DFT results

vdW-DF3-opt2 run on Cu3AsTe4 (space group Pmn21) (remark: doubtful: it includes the strain energy of another functional's geometry) finished: formation energy = 0.05 eV/atom
HSE06 hybrid DFT run on CrIr2Ni9 (space group P4/mmm) finished: density of states within about 0.4 eV of the Fermi level = 0.393 states/eV per atom, spin polarisation near the Fermi level = -30.19 %, largest spin moment on one atom = 3.426 μB
WC run on HfO2 (space group Pa-3), on the lattice of PtO2 finished: electron effective mass = 0.56 m_e
PBEsol+DMFT run on HfMoSn2Se8 (space group C2/m), -2.25% isotropic strain within the (010) plane finished: largest lasting moment of a d shell in the paramagnet = 1.321 μB, largest instantaneous moment of a d shell = 2.167 μB, mass enhancement of the quasiparticles = 1.950